CH3 adsorbed on a (211) rhodium surface already carrying 7.5 CH3 per square nanometer, slab cell with a surface area of 1.07 nm² | optB88-vdW//rev-vdW-DF2 (remark: the same calculation in rev-vdW-DF2 missed its lab check on clean surfaces) | E_ads (negative if bound): -1.23 eV | coverage-induced change in adsorption energy from the clean surface (positive if weaker): 1.11 eV